Calculated properties

Task: estimate the MACE-MPA-0 (machine-learned potential) result for cubic GeS3Sr [Pm-3m, cubic].
Answer: polycrystalline shear modulus in the Voigt-Reuss-Hill approximation 23.43 GPa, VRH-averaged elastic modulus E 61.69 GPa, elastic constant C11 111.6 GPa, elastic constant C12 28.19 GPa, elastic constant C44 15.60 GPa and isotropic Poisson ratio (VRH) 0.316

Q: What does PBEsol give for rhombohedral Al3CoNb2 [R-3m, rhombohedral]?
A: The electronic density of states near the Fermi level (within about 0.2 eV) is 0.801 states/eV per atom, the polycrystalline shear modulus in the Voigt-Reuss-Hill approximation is 107.1 GPa, the VRH-averaged elastic modulus E is 266.0 GPa, the elastic constant C11 is 310.1 GPa, the elastic constant C12 is 81.49 GPa and the elastic constant C13 is 114.3 GPa.

Task: estimate the PET-OMAD-S (machine-learned potential) result for tetragonal Al5Sr2Zn3 [P-4m2, tetragonal] (-3% biaxial strain in the (110) plane).
Answer: cell volume per atom 19.8 A^3/atom

Task: estimate the PET-OMat-S (machine-learned potential) result for trigonal Au2CoGa2 [P3m1, trigonal].
Answer: elastic constant C44 27.67 GPa, isotropic Poisson ratio (VRH) 0.395, polycrystalline P-wave velocity 3.433 km s⁻¹, transverse wave speed c_T in a polycrystalline solid 1.432 km s⁻¹ and elastic-constant Debye temperature T_D 187.0 K

Task: estimate the r2SCAN result for hexagonal NiPd5 [P-62m, hexagonal] (remark: doubtful: the run may have ended in a false, metastable or unconverged electronic or spin state).
Answer: lowest q = 0 optical phonon frequency ν_opt (minus sign if imaginary) -220.7 cm-1

Q: What does r2SCAN give for hexagonal Sb4TiZr3 [P-6m2, hexagonal] (P-6m2 order with 50% unlike pairs)?
A: The cell volume per atom is 24.1 A^3/atom.

In the lab, SSn (orthorhombic, Pnma) shows an electron mass of 0.45 m_e (density-of-states).
Q: What does LMBJ give for β-SSn [Cmcm, orthorhombic]?
A: The electron effective mass is 0.26 m_e.

Task: estimate the HSE06 result for orthorhombic Cd2SeTe3Zn2 [Amm2, orthorhombic].
Answer: calculated band gap 1.38 eV

Q: What does rMS-RPBEl give for Ti3VN4 [Cmmm] (-1.5% biaxial strain in the (001) plane)?
A: The electronic density of states near the Fermi level (within about 0.2 eV) is 0.463 states/eV per atom, the ΔE vs. the undeformed cell is 8.881 meV per atom and the mean in-plane stress (negative in compression) is -9.193 GPa.

Q: What does PBEsol give for tetragonal Fe2RuV [P4/mmm, tetragonal]?
A: The electronic density of states near the Fermi level (within about 0.2 eV) is 1.065 states/eV per atom, the average v_F is 3.722 10⁵ m/s, the electron spin polarization in an energy window around E_F is -22.60 %, the max. atomic spin moment m_s is 1.244 μ_B, the spin-orbit-induced magnetic anisotropy energy (positive for an easy axis) is -0.053 meV per atom and the E_MCA/V (easy axis positive) is -0.721 MJ/m³.

Task: estimate the r2SCAN result for CsCl-type CsBr [Pm-3m] (-1.6% biaxial strain in the (110) plane) (remark: doubtful).
Answer: directionally averaged hole effective mass (harmonic mean) 1.233 m_e

Q: What does r2SCAN-L give for HfCrAu6 [P4/mmm] (remark: not the ground state)?
A: The cell volume per atom is 18.2 A^3/atom.

Q: What does PBEsol+DMFT give for FeBi2PbO6 [R3] (R3 order with 42% unlike pairs)?
A: The largest screened d-shell local moment in the paramagnetic phase is 4.284 μ_B and the maximum equal-time d-shell moment is 4.375 μ_B.

Task: estimate the HSE12 result for monoclinic CFe2LaSi2Y [Cm, monoclinic].
Answer: calculated band gap 0.00 eV

Q: What does PBEsol give for CoNi2Al [P4/mmm]?
A: The cell volume per atom is 10.9 A^3/atom.

Q: What does PBEsol give for monoclinic I2MgO2Sr2 [C2/m, monoclinic] (+2% biaxial strain in the (001) plane, other dimensions held)?
A: The ΔE vs. the undeformed cell is 6.247 meV per atom and the mean in-plane stress (negative in compression) is 2.027 GPa.